Calculated properties

When trigonal SrMgS2O8 (P-3m1, no. 164) is calculated with MACE-MPA-0 (machine-learned potential), the arithmetic mean of the Voigt and Reuss shear moduli is 25.20 GPa, the Hill-averaged Young's modulus is 65.06 GPa, the C11 is 109.3 GPa, the C12 is 61.09 GPa, the C13 is 22.51 GPa and the C33 is 66.52 GPa.